Si dangling bond with two Si and one O back bonds near the interface of Si(001) with a HfO2/SiO2 stack, 0.5 Å into the Si from interface 4, the lower (001) face of Si against SiO2, total charge 0, reaction: among the atoms of Si-H + HF, a step that breaks Si-H, O-H and Hf-F and forms Si-F, Hf-H and H-H by r²SCAN + harmonic transition-state theory (remark: one path at one site in one model; a more direct path may be much lower; the start differs between HSE06 and r2SCAN; only H's modes are counted; no tunnelling; not checked against measurements) -> kinetic isotope effect on the forward rate, hydrogen over deuterium (at 125 °C) 3.3, kinetic isotope effect on the forward rate, hydrogen over deuterium (at 400 °C) 2.2
amorphous multicomponent oxide with In, Ga and Zn cations in a mole ratio of 2:1:2, O atom (bonded to 2 In and 1 Ga; 2.89 Å from the defect) at an O vacancy (charge +2; the missing O was bonded to 3 In; nearest metals In at 2.2 Å, In at 2.9 Å, In at 3.0 Å, Zn at 3.1 Å and Ga at 3.6 Å) by LAK on r²SCAN geometries (remark: such values missed their lab check; a learned potential made the glass) -> quadrupole coupling C_Q of ¹⁷O 5.02 MHz
the gas-phase dissociative ionization e⁻ + GaHI2 → GaHI + I⁺ + 2 e⁻ by B2GP-PLYP-D3(BJ)//ωB97X-D3(BJ) (remark: not checked against measurements) -> thermochemical threshold energy at 0 K 13.33 eV
amorphous Ga2O3, Ga atom (bonded to 5 O; 3.47 Å from the defect) at an O vacancy holding one H (charge +1; as H on metal; the missing O was bonded to 3 Ga; nearest metals Ga at 1.7 Å, Ga at 2.5 Å, Ga at 2.6 Å, Ga at 3.6 Å and Ga at 3.6 Å) by HSE06 on r²SCAN geometries (remark: such values missed their lab check; a learned potential made the glass; includes a lasting rearrangement of the glass; the sign means little, as η is near 1) -> quadrupole coupling C_Q of ⁷¹Ga 10.4 MHz
a-Al2O3 slab with 7.2 surface OH per nm², bis(ethylcyclopentadienyl)ruthenium adsorbed on a full inhibitor layer of (dimethylamino)trimethylsilane (bound by SiMe3(NMe2) + H* → SiC3H9* + C2H7N; 2.7 per nm²), 1.11 nm² cell by transition-state theory on optB88-vdW//r²SCAN+rVV10 (remark: not checked against measurements; one patch of a glass that a learned potential made; the slab has a lower form; with estimated vibrations) -> Arrhenius activation energy of molecular desorption (250 °C) 0.94 eV, log10 of the rate constant of molecular desorption in s⁻¹ (150 °C) 7.0, log10 of the rate constant of molecular desorption in s⁻¹ (250 °C) 9.2, log10 of the rate constant of molecular desorption in s⁻¹ (350 °C) 10.6
gaseous GaI3, name: gallium triiodide by ωB97M-V//ωB97X-D3(BJ) -> I 5p share of the orbital emptied by vertical ionization 99 %, root-mean-square radius of the orbital emptied by vertical ionization 2.2 Å
SiH3OC(CH3)(CHC(CH3)(O))/Pt(111) by rev-vdW-DF2 (remark: a lower, chelated state may have been missed) -> shortest bond from adsorbate O to surface Pt 2.23 Å, shortest bond from adsorbate C to surface Pt 2.20 Å, shortest bond from adsorbate H to surface Pt 1.94 Å, longest C-C bond length within the adsorbate 1.50 Å, longest C-O bond length within the adsorbate 1.33 Å, O-Si bond length within the adsorbate 1.71 Å
gas-phase reaction Si(CF3)4 → Si(CF3)3 + CF3 by a collision-limit estimate on PBE0-D3(BJ) (remark: not checked against measurements) -> log10 of an upper bound on the high-pressure rate constant in s⁻¹ (200 °C) -15.0, log10 of an upper bound on the high-pressure rate constant in s⁻¹ (300 °C) -8.8, log10 of an upper bound on the high-pressure rate constant in s⁻¹ (400 °C) -4.4
gas-phase reaction SiF3(NHiPr) → SiF3(NH2) + propene by ωB97M-V//PBE0-D3(BJ) (remark: not checked against measurements) -> activation enthalpy at 298 K (one step) 295.6 kJ/mol, Gibbs energy of activation at 298 K and 1 bar (one step) 297 kJ/mol, Gibbs energy of activation at 500 K and 1 bar (one step) 297 kJ/mol, Gibbs energy of activation at 700 K and 1 bar (one step) 297 kJ/mol
ZnO with 66.7% cation-site Mg doping in the layered-hexagonal (h-BN-type) phase, layers held planar, clamped to the wurtzite phase's (0001) plane at -1% biaxial strain, one quasi-random Mg32Zn16O48 cell by r²SCAN+rVV10 -> mean Bader charge of Mg 1.73 e, mean Bader charge of Zn 1.28 e, mean Bader charge of O -1.58 e
polar o-Hf0.5Zr0.5O2 with 3.12% of the cations replaced by Mg and 1.56% of the O sites left vacant as compensation, (111) film at +1% biaxial strain, one quasi-random Zr16Hf15MgO63 cell, single domain, axis 1 the long one and 3 along the polarization as counted from fluorite by DFT (PBEsol) (remark: not checked against measurements) -> piezoelectric constant e33 -1.19 C/m², piezoelectric constant e31 -1.67 C/m², piezoelectric constant e32 -1.55 C/m², piezoelectric constant e15 -0.27 C/m², piezoelectric constant e24 0.72 C/m²
Si(100)-(2×1) with F-saturated dimers (1 F on each dimer Si), one impact of a neutral 35 eV Ar atom, incident along the normal, on a line that passes 1.31 Å from Si 2.5 Å below the top and 0.63 Å from Si 3.9 Å below the top, slab at 0 K, at the moment of the greatest force on the projectile by HSE06 on r²SCAN geometries (remark: not checked against measurements; one trajectory, not a mean) -> potential energy (relative to the slab at rest and the projectile far away) 18.54 eV
Si–Sn oxidation by HO2⁻(aq) in SiGeSn modeled as the SiF3-SnH3 cluster, 3 further explicit waters, etchant at 1 mol/L, multistep oxidation by ωB97M-V/SMD//B3LYP-D4 (remark: this method missed its lab check; no saddle was found, so a constrained structure stands in for it; in ωB97M-V/SMD it lies below a neighboring minimum, so is no barrier from that side) -> Gibbs energy of the third transition state relative to the separated reactants (Si-O forms, 25 °C) -51.2 kJ/mol
amorphous Si3N4 with surface densities of 4.3 NH2 and 4.3 NH per nm², (diethylamino)trimethylsilane adsorbed, 1.16 nm² cell by transition-state theory on r²SCAN+rVV10 (remark: not checked against measurements; one patch of a glass that a learned potential made; the slab has a lower form) -> Arrhenius activation energy of molecular desorption (250 °C) 0.69 eV, log10 of the prefactor of molecular desorption in s⁻¹ (250 °C) 18.1, log10 of the rate constant of molecular desorption in s⁻¹ (150 °C) 9.8, log10 of the rate constant of molecular desorption in s⁻¹ (250 °C) 11.4, log10 of the rate constant of molecular desorption in s⁻¹ (350 °C) 12.5
W(CH3)F5 on the (110) surface of tungsten by r²SCAN+rVV10//rev-vdW-DF2 (remark: the same calculation in rev-vdW-DF2 missed its lab check; some starts fell apart, so it may be short-lived) -> formation energy (against W(s), CH4(g), HF(g) and H2(g)) -4.06 eV
an isolated pair of neutral Ne and Ir atoms, lowest electronic state found, relative to the separate atoms by scalar-relativistic Hartree-Fock (remark: not checked against measurements) -> interaction energy (0.25 Å apart) 7371.2 eV, interaction energy (0.3 Å apart) 4714.3 eV, interaction energy (0.35 Å apart) 3146.8 eV, interaction energy (0.4 Å apart) 2188.6 eV, interaction energy (0.45 Å apart) 1567.2 eV, interaction energy (0.5 Å apart) 1139.8 eV
B-substituted wurtzite GaN (16.7% cation-site substitution), stress-free, one quasi-random Ga40B8N48 cell by hybrid DFT (HSE06) (remark: this method missed its lab check) -> theoretical band gap (counting any defect levels) 3.46 eV
perovskite SrTiO3 with 4 Ba for Sr in 8 formula units, one quasi-random cell, (001) film at -1% biaxial strain, space group P42mc, pseudocubic axes a ≤ b by DFT (PBEsol) (remark: not checked against measurements; for one orientation of the dopants) -> lattice constant a 3.902 Å, lattice constant b 3.902 Å, lattice constant c 4.000 Å, volume per formula unit 60.89 Å³, mean bond angle at the anions that join octahedra 173.7 degrees
isolated neutral P–In diatomic system, lowest electronic state found, relative to the separate atoms by scalar-relativistic Hartree-Fock (remark: not checked against measurements) -> interaction energy (0.25 Å apart) 7891.2 eV, interaction energy (0.3 Å apart) 5261.0 eV, interaction energy (0.35 Å apart) 3652.8 eV, interaction energy (0.4 Å apart) 2565.8 eV, interaction energy (0.45 Å apart) 1848.3 eV, interaction energy (0.5 Å apart) 1367.7 eV
a-HfO2 slab with 6.7 surface OH per nm², reaction O-H* + HfCpCl3 → O-HfCl3* + CpH (HfCpCl3 = trichloro(cyclopentadienyl)hafnium) at a full inhibitor layer of bis(dimethylamino)dimethylsilane (bound by SiMe2(NMe2)2 + H* → SiC4H12N* + C2H7N; 1.7 per nm²), 1.19 nm² cell by HSE06-D3(BJ)//r²SCAN+rVV10 (remark: not checked against measurements; one patch of a glass that a learned potential made) -> transition-state energy (relative to the separated reactants) 0.64 eV, activation barrier (from the adsorbed state) 1.39 eV, shift of the transition-state energy by the inhibitor (inhibited less uninhibited surface, each at its best site) 1.95 eV, reaction energy (from the separated reactants to the adsorbed products) -1.07 eV, reaction energy (from the separated reactants to the separated products) -0.35 eV
amorphous multicomponent oxide with In, Ga and Zn cations in a mole ratio of 1:2:1, In atom (neighbours O at 2.09, 2.15, 2.55 and 2.64 Å; nearest metal In at 3.14 Å; 2.6 Å from the defect) with the most spin in its sphere at an O vacancy holding one H (charge 0; as H on metal; the missing O was bonded to 1 In and 2 Zn; nearest metals Zn at 1.8 Å, Zn at 1.8 Å, In at 2.6 Å, Ga at 3.3 Å and Ga at 3.7 Å) by DFT (r2SCAN) (remark: not checked against measurements; a learned potential made the glass; this method's Ga and In couplings were 30 to 70% too small in two measured radicals; the isotropic part lacks core polarization; this form is never the stable one in HSE06) -> isotropic ¹¹⁵In hyperfine coupling 8107 MHz, principal ¹¹⁵In hyperfine value (smallest in size) 8035 MHz, principal ¹¹⁵In hyperfine value (middle in size) 8041 MHz, principal ¹¹⁵In hyperfine value (largest in size) 8246 MHz
nickel monosilicide (Pnma), free-standing 0.84 nm thick (001) film, 12 atomic layers, both faces Si-terminated and cut 0.59 Å above the next Ni layer, with 5.9 N atoms/nm² adsorbed in an ordered layer on the top face, 300 K, current along [100] by DFT (r2SCAN) (remark: not checked against measurements) -> ballistic conductance per width (Fermi level shifted by -0.2 eV) 4.13 G₀/nm, ballistic conductance per width (Fermi level shifted by -0.1 eV) 4.66 G₀/nm, ballistic conductance per width (Fermi level shifted by +0.1 eV) 4.54 G₀/nm, ballistic conductance per width (Fermi level shifted by +0.2 eV) 4.87 G₀/nm
pristine Ru(0001), reaction WCl5 → WCl3* + Cl* + Cl* (in which further bonds part too), 1.01 nm² cell by r²SCAN+rVV10 (remark: this method missed its lab check on barriers) -> activation barrier (from the adsorbed state) 0.18 eV, transition-state energy (relative to the separated reactants) -5.16 eV
SiO2 in non-crystalline form, reaction Si-O + H2 → Si-H + H-O of one molecule with one Si-O bond, lowest found in a search over such bonds by PBE0-D3(BJ) on r²SCAN+rVV10 geometries (remark: barely checked against measurements; a learned potential made the glass; probably about 0.2 eV too low, to judge by coupled cluster on molecules) -> transition-state energy (relative to the free gas and the empty glass) 1.93 eV
the gas-phase dissociative ionization e⁻ + CH3CHF2 → CHF2 + CH3⁺ + 2 e⁻, parent molecule: 1,1-difluoroethane by B2GP-PLYP-D3(BJ)//ωB97X-D3(BJ) (remark: this method's mean absolute error is over its lab check's limit) -> thermochemical threshold energy at 0 K 13.78 eV
tantalum cluster (n = 2) on a bare AlN(10-10) substrate by r²SCAN+rVV10 (remark: this method missed its lab check; reactions weren't searched for, so a lower one may exist) -> energy of a form that breaks surface bonds, relative to the lowest intact form -0.16 eV
Mg-doped rocksalt GaN with 12.5% cation substitution and charge-compensating vacancies on 4.17% of the nitrogen sites, stress-free, one quasi-random Ga42Mg6N46 cell by r²SCAN+rVV10 (remark: the same calculation in HSE06 missed its lab check) -> theoretical band gap (counting any defect levels) 1.25 eV
pair of Pt(111) electrodes separated by amorphous Al2O3, Al atom (bonded to 3 O at 1.80 to 1.86 Å and 2 Pt at 2.45 to 2.83 Å; 2.2 Å into the amorphous Al2O3 from the electrode's outer plane) in a stack by LAK ΔSCF on r²SCAN geometries (remark: atoms' shifts narrowly missed their lab check; one small model of the interface; the shift's zero is unsure by a few tenths of an eV; the frozen core made Al's shifts 12% off in test molecules) -> core-level Al 2p binding-energy shift (relative to the mean line 3 to 5.5 Å from the metal in the amorphous Al2O3) -0.39 eV
bare Rh(111) surface, C atom (bonded to 3 H and C) of intact adsorbed BuSH, coverage 1.01 per nm² by RPBE ΔSCF on r²SCAN+rVV10 geometries (remark: not checked against measurements; at best metastable, as a reacted form is lower) -> core-level C 1s binding-energy shift (relative to C bonded to 3 H and C in gaseous BuSH, after adding the adsorbate-free surface's work function) -1.25 eV
germanium (Fd-3m), slip by 1/2[1-10] on (111), in the shuffle set by HSE06 on r²SCAN geometries (remark: not checked against measurements; the cell has little or no gap) -> unstable stacking fault energy (relaxed only along the normal) 1602 mJ/m²
reaction 2 Ni(EtCp)2(g) + SiCl4(g) + 4 H2(g) → Ni2Si(s) + 4 EtCpH(g) + 4 HCl(g), EtCpH: 1-ethylcyclopentadiene by ωB97M(2) with measured sublimation enthalpies and rev-vdW-DF2's formation energy of the solid (remark: the same calculation in ωB97M-V missed its lab check) -> reaction enthalpy at 298 K 1.72 eV
gas-phase dissociation SiH2(NHtBu) → SiH2 + NHtBu by r²SCAN-D4//ωB97X-D3(BJ) (remark: not checked against measurements) -> bond dissociation energy at 0 K 3.38 eV